Calculated properties

a mean-field microkinetic model on r2SCAN+rVV10//rev-vdW-DF2 (worse than guessing on published processes) gives thermal ALD of Ni on Ni(111) from Ni(acac)2, then H2O (doses: 10 Pa for 2 s then 100 Pa for 10 s, with 5 s purges, acac: acetylacetonate) (remark: this model missed its lab check; the model has no sink for the precursor's carbon, so any that stays limits growth; no growth of Ni, with solid C favoured; that may be false, as this functional puts deposition too far uphill; not yet steady) a net Ni growth per cycle (100 °C) of 0.00 atoms/nm².